GeGaSbSe in P3m1 was studied in HSE12 (remark: doubtful: the result may owe much to the strain of another method's geometry), where its theoretical bandgap energy equals 1.22 eV. A neutral Zn interstitial in Zn3Al2Te6 in R3 (33-atom cell, from the pure elements) was studied in PBEsol, where its energy of formation equals 1.09 eV. A nanosheet of magnesium vanadium iodide (Mg2VI6) in C2/m (thickness 1 layer) was studied in r2SCAN+rVV10, where its cleaving energy equals 0.20 J m⁻². An As_Ta center in rocksalt tantalum carbide in Fm-3m (substituted fraction x = 1/27) was studied in r2SCAN+SOC, where its substitution energy equals 5.14 eV. Within PBE0, Ga6AsP4Sb in P1 (remark: doubtful: it includes the strain energy of another functional's geometry) is found to have an energy of mixing ΔE_mix (reference states: Ga6P5Sb and Ga6As5Sb, both in space group Cm) of -0.439 meV/atom. A (010)-oriented surface of K2VCl3F in Immm (7.3 Å thick film) was studied in PBEsol (remark: not the ground state), where its surface energy per unit area equals 0.29 J m⁻². Within MACE-MPA-0 (machine-learned potential), intermetallic Hf4MnRh3 in P4/mmm (remark: without LO-TO splitting) is found to have an ω_max(Γ) of 204 cm-1. Pb substituting for Hf in HfTi4NbN6 in P4mm (1 in 4) was studied in PBEsol, where its DOS within ~0.4 eV of EF equals 0.352 states/eV per atom. A neutral Ba vacancy (site 2 of 2) in Ba6Pt2PdAu in R3 (30-atom cell) was studied in PBEsol, where its DOS within ~0.4 eV of EF equals 0.612 states/eV per atom. In substituting for Ga (site 2 of 5) in Ba2CuGa7 in Cmm2 (1 in 21) was studied in r²SCAN, where its a-axis length equals 6.371 Å, its b equals 6.386 Å, its lattice parameter c equals 10.89 Å, its mean distance between the dopant and its 5 nearest neighbours equals 2.818 Å and its ΔV/V (per-atom volumes) equals 1.520 %. A neutral Pt_Sn center in intermetallic Pt4GaSn in P4/mmm (24-atom supercell, elemental reference states) was studied in r²SCAN, where its energy of formation equals 2.37 eV. Within HSE06, the (10-10) surface of Mg3Y3Cu2Ga in P-62m (6.4 Å film) is found to have a theoretical bandgap energy of 0.00 eV. Pb substituting for Ag in Ca2AgAl7 in P4mm (1 in 4) was studied in PBEsol+D3(BJ), where its DOS within ~0.4 eV of EF equals 0.287 states/eV per atom. Within r2SCAN+SOC, the (100) surface of LaYBC2 in I4mm (11.2 Å film) (remark: doubtful: the cells may differ in a second way, such as a distortion that only some of them made, so their differences needn't come from the stated change) is found to have a surface energy per unit area of 1.42 J m⁻². A (100)-oriented surface of intermetallic SrCa2Ga2 in I4/mmm (12.1 Å thick film) was studied in r²SCAN, where its electron work function equals 2.80 eV. Within HSE12, Pt4S2Se5Te in P3m1 is found to have a DOS within ~0.4 eV of EF of 0.166 states/eV per atom. Within PBEsol, a Hf_Ti center in C15 TiCo2 (substituted fraction x = 1/8) is found to have a DOS within ~0.4 eV of EF of 1.377 states/eV per atom. intermetallic TaIrCu4 in F-43m was studied in PBEsol, where its DOS within ~0.4 eV of EF equals 0.371 states/eV per atom. A neutral Ga-on-Al antisite (next to 4 Al, 4 Ga and 4 Nb) in Nb2Ga3Al3 in P-4m2 (32-atom cell) was studied in B1WC (remark: doubtful), where its theoretical maximum gap around the Fermi energy equals 0.284 eV and its theoretical energy separation between the highest filled and lowest empty states equals 0.284 eV. A sheet of InGaSeTe in P3m1 (3 layers) was studied in HSE06+D3 (remark: doubtful), where its electron affinity equals 5.09 eV. Within r²SCAN, a neutral v_Mg center in intermetallic CaMg2Zn9 in C2/m (36 atoms per supercell) is found to have a DOS within ~0.4 eV of EF of 0.268 states/eV per atom. Ca substituting for Mg (next to 2 S and 4 Se) in Mg5S4Se in I4/mmm (1 in 25) was studied in r²SCAN, where its a-axis length equals 3.740 Å, its lattice parameter c equals 26.36 Å, its mean distance between the dopant and its 6 nearest neighbours equals 2.760 Å and its ΔV/V (per-atom volumes) equals 1.334 %. Within PET-OMat-S (machine-learned potential), Ti4CrAlN2 in P-6m2 is found to have an incompressibility of 164 GPa. A (100)-oriented surface of cerium nickel germanide (CeNi2Ge2) in I4/mmm (6.1 Å thick film) was studied in PBEsol+SOC, where its surface energy per unit area equals 1.68 J m⁻².